silicon dangling bond back-bonded to three oxygen atoms near the interface of SiO2 with Si0.75Ge0.25(001) coherently strained to Si, 3.6 Å into the amorphous SiO2 from interface 2, total charge 0, reaction: Si• + HCl → Si-Cl + H / hybrid DFT (HSE06) (remark: one path at one site in one model; an end point may not be fully relaxed; not checked against measurements) / reaction energy referenced to isolated reactants, with the products fully separated -0.37 eV
Si DB backed by three O atoms near the Si(110)/SiO2 interface, 4.3 Å into the amorphous SiO2 from interface 2, total charge 0, reaction: Si• + HF → Si-F + H / HISS (remark: one path at one site in one model; may include a change elsewhere in the stack; not checked against measurements) / reaction energy referenced to isolated reactants, with the products fully separated -1.12 eV
threefold-coordinated Si atom with one dangling bond and three Si neighbours, near the interface between HfSiO4 and Si(001), 0.5 Å into the Si from interface 2, the lower (001) face of Si against HfSiO4, total charge 0, reaction: Si• + HCl → Si-Cl + H / HISS (remark: one path at one site in one model; not checked against measurements) / reaction energy referenced to isolated reactants, with the products fully separated 0.64 eV